First-principles data

| Formula | Symmetry | System | Functional | Remark | Result |
|---|---|---|---|---|---|
| CoNi4Si10 | R-3m | - | PET-OMat-S (machine-learned potential) | - | heat of formation -0.39 eV/atom |
| Co2HfV2 | I4/mmm | - | TPSS | - | electronic DOS in a window of about ±0.2 eV centered on the Fermi energy 0.783 states/eV per atom |
| Nb3AsP2 | Cc | - | PBEsol | - | lowest optical-branch frequency at the BZ center (negative for an imaginary mode) 133.6 1/cm |
| cubic Rb3Bi | Fm-3m | +1.6% uniaxial strain along [110], other dimensions held | r2SCAN | - | energy relative to the unstrained structure 0.818 meV atom⁻¹; σ (uniaxial, tension positive) 0.359 GPa |
| ordered Hf0.5Zr0.5VSi2 | Pmm2 | at 10 GPa | PBEsol | - | electronic DOS in a window of about ±0.2 eV centered on the Fermi energy 0.487 states/eV per atom |
| ordered SrHf0.5Zr0.5O3 | Pmm2 | at 3 GPa | r2SCAN | doubtful: this method may have relaxed the cell to another structure than the given one | directional harmonic mean hole mass ⟨1/m_h*⟩⁻¹ 1.250 m_0 |
| Hf4ZrNbN6 | P3m1 | -3% biaxial strain in the (0001) plane | r2SCAN | - | a-axis lattice constant 3.089 angstrom; lattice parameter c 16.09 angstrom; density 12.27 g/cc; mean distance to the closest neighbouring atom 2.213 angstrom; minimum first-shell coordination distance d_min of Nb 2.243 angstrom; longest Nb bond length in the first coordination shell 2.243 angstrom |
| ZrPd3Si2Ge2 | Pm | - | PBEsol | - | electronic DOS in a window of about ±0.2 eV centered on the Fermi energy 0.513 states/eV per atom |
| HfCrN2 | P-3m1 | - | PBE | - | net magnetic moment μ 0.62 μ_B/atom |
| ScGaO3 | Pm-3m | - | SevenNet-0 (machine-learned potential) | without LO-TO splitting | top zone-centre optical mode 557 1/cm |
| MnFe2Ni9 | P-3m1 | - | r2SCAN | doubtful: it includes the strain energy of another functional's geometry | heat of formation -0.16 eV/atom |
| ScGaAl2O6 | Pm | - | PBEsol | - | density 4.233 g/cc; mean distance to the closest neighbouring atom 1.860 angstrom; a-axis lattice constant 6.041 angstrom; b-axis length 3.024 angstrom; lattice parameter c 11.74 angstrom; ∠(a, c) of the conventional cell 104.6 degrees |